Calculated properties

Crystal  Case  Functional  Remark  Result
clean tungsten (110) surface  reaction Ta(NtBu)(NMe2)3 → C10H26N4Ta* + H* (by C-H scission; Ta(NtBu)(NMe2)3 = (tert-butylimido)tris(dimethylamido)tantalum) at a full inhibitor layer of (dimethylamino)trimethylsilane (bound by SiMe3(NMe2) → SiC5H14N* + ½ H2; 2.0 per nm²), simulation cell cross-section 1.48 nm²  r²SCAN+rVV10  the inhibitors move aside, over an unknown barrier  Bader charge of the reacting C atom at the transition state 0.14 e; Bader charge of the reacting H atom at the transition state -0.14 e
α-cristobalite SiO2(101) surface with 4.9 single silanol groups/nm²  reaction O-GaMe2* + O → O-GaMe(CH2)* + OH (hydrogen abstraction by a radical; following O-H* + GaMe3 → O-GaMe2* + CH4; the grafted Ga is bonded to one O and one OH of the surface), slab area 1.63 nm² per cell  r²SCAN+rVV10  charges from the smooth valence density  Bader charge of the reacting C atom at the transition state -0.40 e; Bader charge of the reacting H atom at the transition state 0.26 e; Bader charge of the reacting O atom at the transition state -0.36 e
clean molybdenum (110) surface  reaction Mo(CO)6 → Mo(CO)5* + CO* at a full inhibitor layer of C6H6 (bound by C6H6 → C6H5* + ½ H2; 2.6 per nm²), simulation cell cross-section 1.54 nm²  r²SCAN+rVV10  the inhibitors move aside, over an unknown barrier  Bader charge of the reacting C atom at the transition state 0.11 e
bare WC(0001), ending in W  reaction aniline → C6H6N* + H* (by C-H scission), simulation cell cross-section 0.88 nm²  r²SCAN+rVV10  -  Bader charge of the reacting C atom at the transition state -0.50 e; Bader charge of the reacting H atom at the transition state -0.16 e
Ru(0001) with 1 ML of H in fcc hollow sites  reaction SiMe3(NMe2) → C5H14NSi* + H* (by C-H scission; SiMe3(NMe2) = (dimethylamino)trimethylsilane), simulation cell cross-section 1.01 nm²  r²SCAN+rVV10  a structure isn't fully relaxed; the saddle may be that of another motion  Bader charge of the reacting C atom at the transition state 0.65 e; Bader charge of the reacting H atom at the transition state -0.13 e
clean copper (111) surface  reaction CoCp2 → C10H9Co* + H* (by C-H scission; CoCp2 = bis(cyclopentadienyl)cobalt) at a full inhibitor layer of acetic acid (bound by AcOH → C2H3O2* + ½ H2; 6.7 per nm²), less one molecule per cell,, simulation cell cross-section 1.48 nm²  r²SCAN+rVV10  the inhibitors move aside, over an unknown barrier  Bader charge of the reacting C atom at the transition state -0.23 e; Bader charge of the reacting H atom at the transition state -0.02 e
GaN(10-10) with NH2 on every surface Ga and H on every surface N, one per atom  reaction N-GaMe2* + H → N-GaMe(CH2)* + H2 (hydrogen abstraction by a radical; following N-H* + GaMe3 → N-GaMe2* + CH4; the grafted Ga is bonded to one N and one NH2 of the surface), periodic surface cell, 0.99 nm²  r²SCAN+rVV10  -  Bader charge of the reacting C atom at the transition state -0.50 e
NiAl(110) (clean surface)  reaction aniline → C6H6N* + H* (by C-H scission), simulation cell cross-section 0.92 nm²  r²SCAN+rVV10  -  Bader charge of the reacting C atom at the transition state -0.18 e; Bader charge of the reacting H atom at the transition state -0.12 e
amorphous Al2O3 with 7.2 OH per nm²  reaction O-H* + butanal → O-(butanal·H)*, 1.11 nm² cell  r²SCAN+rVV10  one patch of a glass that a learned potential made; other bonds change too; the slab has a lower form  Bader charge of the reacting C atom at the transition state 1.01 e
clean platinum (111) surface  reaction C5H14NSi* + H2O → SiMe3(NMe2) + OH* at a full inhibitor layer of (dimethylamino)trimethylsilane (bound by SiMe3(NMe2) → SiC5H14N* + ½ H2; 1.8 per nm²), simulation cell cross-section 1.67 nm²  r²SCAN+rVV10  -  Bader charge of the reacting C atom at the transition state -1.08 e; Bader charge of the reacting N atom at the transition state -1.33 e; Bader charge of the reacting O atom at the transition state -1.05 e; Bader charge of the reacting H atom at the transition state 0.40 e
otherwise H-covered 4H-SiC(000-1) with bilayer steps  reaction AlCl3(g) → AlCl2* + Cl* (dissociative adsorption; AlCl2 goes to the Si atom and Cl to the C atom) at an atom of a step's edge and a top atom bonded to it (bare Si and bare C), 2.62 nm² cell  r²SCAN+rVV10  -  Bader charge of the reacting C atom at the transition state -2.06 e; Bader charge of the reacting Si atom at the transition state 1.68 e; Bader charge of the reacting Al atom at the transition state 2.35 e; Bader charge of the reacting Cl atom at the transition state -0.76 e